According to HSE06, MgHgTeSe (Cm) has a density of 5.793 g/cm³, a ⟨d_NN⟩ of 2.668 angstrom, an a-axis lattice constant of 14.74 angstrom, a b-axis length of 4.470 angstrom, a c-axis length of 7.640 angstrom and a lattice angle β of the conventional cell of 100.6 degrees.

According to LDA (VWN), YCdSi (P-62m) (on the lattice of YAgSi) has a N(E) within ~0.2 eV of E_F of 0.708 states/eV per atom.

According to PET-MAD-S 1.6+D3(BJ) (machine-learned potential), FrLiMgTeSe (C2221) has a lowest optical phonon frequency at Γ (imaginary shown as negative) of 38.19 cm-1.

According to vdW-DF2, Ti2Ge (I4/mmm) has a formation energy from the elements of -0.41 eV per atom.

According to r2SCAN, NaSrInF6 (P312) (at 10 GPa) has an atomic volume of 13.7 A^3/atom.

According to r²SCAN-L, Pd3AgCu2 (P-3m1) (+3.6% shear strain between [11-20] and [0001]) has a theoretical VBM–CBM gap of 0.00 eV.

According to r²SCAN+rVV10, KNaPb2Br6 (R3) (+1.6% uniaxial strain along [1-100]) has an atomic volume of 35.1 A^3/atom.

At the WC level, LaNiO2 (P4/mmm) (-3% biaxial strain in the (100) plane) shows a lowest optical phonon frequency at Γ (imaginary shown as negative) of 102.9 cm-1.

According to r²SCAN+rVV10, TiWNbC3 (P3m1) has a N(E) within ~0.2 eV of E_F of 0.357 states/eV per atom.

According to PBEsol, LaTi2GaC (P4/mmm) has a formation energy from the elements of -0.22 eV per atom.

At the PET-OMat-S (machine-learned potential) level, Cu2ZrP2 (P-3m1) shows a lowest optical phonon frequency at Γ (imaginary shown as negative) of 105.5 cm-1.

According to PBEsol, Mg4CdZnSe6 (P2/m) (remark: doubtful) has an orientationally averaged electronic relative permittivity ε_r,∞ of 8.227 and an orientationally averaged refractive index in the long-wavelength limit of 2.868.

At the PBEsol level, TiPtRu2 (P4/mmm) (remark: without LO-TO splitting) shows a top zone-centre optical mode of 225 cm-1.

According to r²SCANh, Hg3ZnSe4 (R3m) (-1% biaxial strain in the (11-20) plane) has a theoretical minimum direct band gap of 0.213 eV, a total energy per atom referenced to zero strain of 1.524 meV/atom and an avg. in-plane stress (+ = tension) of -0.869 GPa.

At the r2SCAN level, GaAl2Sb3 (C222) shows a density of 4.623 g/cm³, a ⟨d_NN⟩ of 2.666 angstrom, an a-axis lattice constant of 6.164 angstrom, a b-axis length of 18.49 angstrom, a c-axis length of 6.164 angstrom and a mean distance d_avg of the 4 nearest atoms from the Sb site of 2.669 angstrom.

At the r2SCAN level, Y2ZrScSn4 (Cm) shows an atomic volume of 25.4 A^3/atom.